Computed values

Calculations on B on O's site in wurtzite BeO in P63mc (charge -3) with HSE06 yield a B-Be bond length (2 nearest Be atoms) of 1.68 Å, a stretching force constant between boron and each of its 2 nearest beryllium atoms of 14.4 eV/Å², a 3rd to 4th shortest B–Be interatomic distance of 1.74 Å, a B–Be bond-stretching force constant k (3rd–4th closest Be atoms) of 11.0 eV/Å², a d(B–Be) for the 5th nearest Be atom of 1.77 Å and a k_stretch(B–Be) for the 5th nearest Be of 7.9 eV/Å².